In2SrBa2As2P2 (space group Cm) | rev-vdW-DF2 (remark: doubtful: it includes the strain energy of another functional's geometry) | energy of mixing from Ba2SrIn2As4 and Ba2SrIn2P4 in the C2/m structure: 4.498 meV/atom
In2SrBa2As3P (space group Cm) | rev-vdW-DF2 (remark: doubtful: it includes the strain energy of another functional's geometry) | energy of mixing from Ba2SrIn2As4 and Ba2SrIn2P4 in the C2/m structure: 5.641 meV/atom